First-principles data

1. Mo(110), with half a layer of O in threefold hollows (2×1), surface Mo atom (bonded to O and 10 Mo, and to Cl of the adsorbate; 1.1 Å below the adsorbate-free surface's top heavy atom; one of 3 alike) beside intact adsorbed WCl5, coverage 0.89 per nm²: PBEsol ΔSCF on r2SCAN+rVV10 geometries (remark: its lab check passed, but had no case like this; partly dissociated, with a bond stretched by over 18%; at best metastable, as a reacted form is lower) Mo 3d5/2 core-level binding energy relative to E_F (calibrated against one experimental peak) 228.04 eV, Mo 3d5/2 chemical shift referenced to the substrate's own Mo 3d5/2 line 0.14 eV